Compound, Space group, System, Method, Remark, Result
Cl/Mo(100) with 7.6 Cl atoms nm⁻² adsorbed on the originally clean surface, -, "removal of one surface atom as MoCl5(g), 0.79 nm² cell", r2SCAN+rVV10, not checked against measurements; an upper bound; r2SCAN+rVV10's magnetism here may be an artefact, "removal energy (at the easiest site found, with any ligands taken from the surface) 11.18 eV"
wurtzite GaN, P63mc, interstitial Mn, r2SCAN with HSE06 band edges, a lower state may be missing; less sure for a partly filled d or f shell; the host's gap may be too narrow, transition level above valence band (+2/+1) 2.41 eV; transition level below conduction band (+2/+1) 0.81 eV; transition level above valence band (+1/0) 3.07 eV; transition level below conduction band (+1/0) 0.14 eV
acidic hydrolysis of Si(SiH₃)₃–F (a cluster model for Si after halogen-based etching) at its Si–F bond by H₃O⁺ in water, -, "1 further explicit water, etchant at 1 mol/L, direct path with no adduct", PBE0-D3(BJ)/SMD//B3LYP-D4, "this method missed its lab check; no saddle was found, so a constrained structure stands in for it; with so few waters the separated reactants lie too high, so the etchant seems too reactive", "Gibbs energy of the transition state relative to the separated reactants (Si-O forms, Si-F breaks and H transfer, 25 °C) 106.7 kJ/mol"
H/TiN(100) with 1.4 H atoms nm⁻² adsorbed on the originally clean surface, -, "reaction H(g) → H(surface), 0.71 nm² cell", RPBE//r2SCAN+rVV10, not checked against measurements, mean reaction energy (from zero up to this coverage) -1.95 eV
Si3Ge (P-4m2) with Sb on 2.08% of the Si sites (7.5×10²⁰ cm⁻³), -, "ordered alloy, periodic array of neutral dopants, site beside 2 Si and 2 Ge, at the undoped r2SCAN lattice, site symmetry mm2, no spin-orbit coupling", HSE06 on r2SCAN geometries, "this method missed its lab check; another form is close in energy, and other methods may prefer it", computed change in the band gap (undoped host with as many electrons in jellium) -0.038 eV
amorphous In-Ga-Zn-O (In:Ga:Zn = 2:1:2), -, "O atom (bonded to 3 In; to 3 In and 1 Ga without the defect; 3.32 Å from the defect) at an O vacancy holding one H (charge -1; as H on metal; the missing O was bonded to 3 In and 1 Ga; nearest metals Ga at 1.6 Å, In at 2.2 Å, In at 2.4 Å, In at 2.5 Å and Ga at 3.4 Å)", LAK on r2SCAN geometries, "such values missed their lab check; a learned potential made the glass; it may ionize in a larger cell; metals trap two of the electrons, and in HSE06 such forms are almost never as stable as charge +1; includes a lasting rearrangement of the glass", quadrupole coupling C_Q of ¹⁷O 4.62 MHz
amorphous In-Ga-Zn-O (In:Ga:Zn = 5:1:3), -, "In atom (bonded to 6 O at 2.10 to 2.29 Å), defect-free, quenched sample 3", HSE06 on r2SCAN geometries, "such values missed their lab check, which had only other elements; a learned potential made the glass", quadrupole coupling C_Q of ¹¹⁵In 226 MHz
amorphous InGaZnO4 (cooled at 270 K/ps), -, "O atom (bonded to 2 In, 1 Ga and 1 Zn; 2.61 Å from the defect) at an O vacancy (charge +2; the missing O was bonded to 3 In and 1 Ga; nearest metals In at 2.2 Å, In at 2.3 Å, Ga at 2.3 Å, In at 2.7 Å and In at 3.4 Å)", r2SCAN meta-GGA, "not checked against measurements; a learned potential made the glass; the structure isn't a minimum in HSE06; without the cell's charged background, about 0.2 eV higher per unit of positive charge; with the core hole its sign may differ", initial-state O 1s binding-energy shift (relative to its element's mean in the defect-free film) 0.88 eV; initial-state O 1s binding-energy shift (relative to the same atom without the defect) 0.52 eV